First-principles data

Calculations on Ga in the symmetric tilt Σ3(111)/[1-10] GB of fcc Cu (solute coverage of one atom per 0.66 nm²) with r²SCAN (remark: not checked against measurements) yield a free-surface segregation energy from a substitutional site in bulk Cu (negative if bound) (solute at its most stable site on either fracture surface) of -0.49 eV.

Calculations on F segregant at the N-terminated Cu(111)/TiN(111) coincidence interface (one solute atom per 0.66 nm², with TiN strained -2.4% and -2.4% to fit a 4:3 surface-cell match at 30° rotation) with r²SCAN (remark: not checked against measurements; an idealized interface, with no sites tried inside the TiN) yield a free-surface segregation energy from a substitutional site in bulk Cu (negative if bound) (solute on the Cu fracture surface) of -2.43 eV.